| compound | space group | system | theory | minimum W–N interatomic distance in charge state +3 [Å] | minimum W–N interatomic distance in charge state +2 [Å] | minimum W–N interatomic distance in charge state +1 [Å] | minimum W–N interatomic distance in charge state 0 [Å] | minimum W–C interatomic distance in charge state -1 [Å] | minimum W–C interatomic distance in charge state -3 [Å] |
|---|---|---|---|---|---|---|---|---|---|
| Si2CN4 | Aea2, #41 | point defect W_{i} | r2SCAN meta-GGA | 2.01 | 2.02 | 2.01 | 2.04 | 2.08 | 2.08 |